Computed values

Task: estimate the r²SCAN+rVV10 result for a free-standing Hf₀.₅Zr₀.₅O₂ slab (parent phase: monoclinic P21/c, orientation: (1̄11), cation layers: 6) (Hf and Zr in alternate planes, with 2 H2O taken up on each face, doped with 1 Sr for Hf and 1 O vacancy per 44 Å² cell, dopants in the middle layers) (remark: not checked against measurements; sensitive to the arrangement of H; its sign can depend on which middle layer the dopants took).
Answer: doping-induced change in the vacuum-level step (face with the higher undoped vacuum level minus face with the lower) -0.11 eV

Task: estimate the LDA on r²SCAN+rVV10 geometries result for a free-standing HfO₂ slab (parent phase: monoclinic P21/c, orientation: (1̄11), cation layers: 6) (with 2 H2O taken up on each face, doped with 1 La for Hf and 1 interstitial H per 44 Å² cell, dopants in the second cation layer) (remark: not checked against measurements; sensitive to the arrangement of H).
Answer: doping-induced change in the vacuum level difference (dopant-side surface minus opposite surface) -0.25 eV

Task: estimate the PBEsol on r²SCAN+rVV10 geometries result for an unsupported (0001) nanosheet of 7 cation layers taken from the wurtzite polymorph of GaN (P6_3mc) (2×2 lateral cell, 3 adsorbed OH⁻ on the positive polar face and 3 H⁺ on the negative one, 1 In on Ga sites per 35 Å² in the first cation layer of the positive face) (remark: not checked against measurements; sensitive to the arrangement of H).
Answer: E_vac offset change vs. undoped film (P+ face minus P− face) 0.10 eV

Q: What does r²SCAN on r²SCAN+rVV10 geometries give for a free-standing Hf₀.₅Zr₀.₅O₂ slab (parent phase: monoclinic P21/c, orientation: (1̄11), cation layers: 6) (Hf and Zr in alternate planes, with 2 H2O taken up on each face, doped with 1 Ti for Hf per 44 Å² cell, dopants in the middle layers) (remark: not checked against measurements; sensitive to the arrangement of H; its sign can depend on which middle layer the dopants took)?
A: The doping-induced change in the vacuum-level step (face with the higher undoped vacuum level minus face with the lower) is 0.11 eV.